First-principles data

Tb2HfN2S2 (Cmce) / r²SCAN / mass density: 7.95 g/cm3 / E_compound − E_competing phases: 37 meV per atom
Ba2Ca(O2)3 (P2_1/c, no. 14) / r2SCAN+rVV10 / mass density: 4.96 g/cm3 / E_compound − E_competing phases: 49 meV per atom / cohesive energy (E_coh): 4.78 eV atom⁻¹
YBi2O4Cl (P4/mmm, no. 123) / r2SCAN+rVV10 / mass density: 7.66 g/cm3 / E_compound − E_competing phases: -85 meV per atom / cohesive energy (E_coh): 5.07 eV atom⁻¹
BaSbO2Cl (Cmcm, no. 63) / r²SCAN / mass density: 5.15 g/cm3 / E_compound − E_competing phases: -49 meV per atom / cohesive energy (E_coh): 4.64 eV atom⁻¹
FeCo2Si6 (Immm, no. 71) / r²SCAN / mass density: 5.01 g/cm3 / E_compound − E_competing phases: 71 meV per atom / cohesive energy (E_coh): 4.97 eV atom⁻¹ / DOS at the Fermi level: 0.48 per eV per atom
InPS4 (I-4, no. 82) / r2SCAN+rVV10 / mass density: 3.16 g/cm3 / E_compound − E_competing phases: 1 meV per atom / cohesive energy (E_coh): 3.57 eV atom⁻¹ [experiment: density 3.177 g/cm³ (tetragonal, calculated from X-ray cell)]
AcOI (P4/nmm) / r2SCAN+rVV10 / mass density: 7.36 g/cm3 / E_compound − E_competing phases: -191 meV per atom / cohesive energy (E_coh): 5.82 eV atom⁻¹
LuPd (Pnma, no. 62) / r²SCAN / mass density: 11.26 g/cm3 / cohesive energy (E_coh): 5.16 eV atom⁻¹ / DOS at the Fermi level: 0.59 per eV per atom
Ba2Ir3PtSn4 (P4/nmm, no. 129), NM calculation / PBE / mass density: 10.55 g/cm3 / cohesive energy (E_coh): 4.91 eV atom⁻¹ / DOS at the Fermi level: 0.51 per eV per atom
3R-tungsten disulphide (R3m, no. 160) / r2SCAN+rVV10 / mass density: 7.58 g/cm3 / E_compound − E_competing phases: -915 meV per atom / cohesive energy (E_coh): 5.77 eV atom⁻¹ [experiment: density 7.73 g/cm³ (3R); WS2 (P63/mmc): cohesive energy 5.71 eV per atom (heats of formation)]
Sr3NdNi4 (R-3m) / r²SCAN / mass density: 4.82 g/cm3 / E_compound − E_competing phases: 47 meV per atom / DOS at the Fermi level: 0.69 per eV per atom
Ba2CuO2Br (R-3m, no. 166) / r²SCAN / mass density: 4.77 g/cm3 / E_compound − E_competing phases: -33 meV per atom / cohesive energy (E_coh): 4.76 eV atom⁻¹